First-principles data

r2SCAN+rVV10 run on monoclinic IrSiS (space group P21/c), (100)-oriented surface finished: ionization potential = 5.66 eV
r2SCAN+rVV10 run on tetragonal Cs2Mg24Te25 (space group I-4m2) finished: shear modulus = 13 GPa, Young's modulus = 35 GPa
band alignment (HSE06, as a correction to r2SCAN+rVV10) run on cubic Li6MgTe4 (space group Fd-3m), (111)-oriented surface finished: limiting barrier from InP by HSE06 = -0.46 eV, barrier for holes from InP by HSE06 at the most stable face = -0.46 eV, barrier for electrons from InP by HSE06 at the most stable face = 2.33 eV
r2SCAN+U+rVV10 run on orthorhombic Li2MoO4 (space group Pnma) finished: calculated band gap = 4.61 eV